DFT results

crystal, symmetry, system, theory, result
As1 Sb2 Te3 Y6, "P-1, triclinic", "point defect V_Te× (site 2 of 2), 36-atom cell", mBEEF, N(E) within ~0.4 eV of EF 0.383 states/eV per atom
Sc3Pt2Au, P4/mmm, "neutral Sc vacancy (8-fold site), 24-atom cell", r2SCAN+SOC, N(E) within ~0.4 eV of EF 0.523 states/eV per atom
TaNb2Ge2, P4/mbm, "Al substituting for Ge, 1 in 12", r2SCAN, N(E) within ~0.4 eV of EF 0.488 states/eV per atom
Al3 Ge2 Sc3 Zn1, "P31m, trigonal", "point defect Ga_Ge, 1 in 6", LDA, N(E) within ~0.4 eV of EF 0.504 states/eV per atom
Mo3 S8 Zr1, "Imm2, orthorhombic", -, v2-sregTM, N(E) within ~0.4 eV of EF 0.290 states/eV per atom
L10 VIr, -, "point defect Nb_Ir, 1 in 16", r2SCAN, N(E) within ~0.4 eV of EF 0.871 states/eV per atom
Ni1 Ta1, "P6₃/mmc, hexagonal", "point defect Pd_Ni, 1 in 18", r2SCAN+rVV10, N(E) within ~0.4 eV of EF 1.022 states/eV per atom
Au2 Co1 Sc3, "P4/mmm, tetragonal", "point defect Zn_Au, 25% Zn", r2SCAN, N(E) within ~0.4 eV of EF 0.581 states/eV per atom; spin polarization near the Fermi level 11.92 %; maximum site-projected spin moment 1.424 μ_B
Fe3 Li1 O12 Sr4, "Im-3m, cubic", "point defect V_Fe×, 40-atom cell", r2SCAN, N(E) within ~0.4 eV of EF 0.403 states/eV per atom; spin polarization near the Fermi level -39.12 %; net μ_spin per cell 17.87 μ_B; maximum site-projected spin moment 2.623 μ_B
Y2Ge, P31m, "Al substituting for Ge (site 2 of 2), 1 in 9", PBEsol, N(E) within ~0.4 eV of EF 1.242 states/eV per atom
F6 Mg1 Mo1, "P-31c, trigonal", "vanadium atom occupying a molybdenum lattice site, 1 in 6", PBEsol, N(E) within ~0.4 eV of EF 0.511 states/eV per atom; maximum site-projected spin moment 1.216 μ_B
B3 Rh1 W3, "Cmcm, orthorhombic", "point defect V_W× (15-fold site), 42-atom cell", PBEsol, N(E) within ~0.4 eV of EF 0.422 states/eV per atom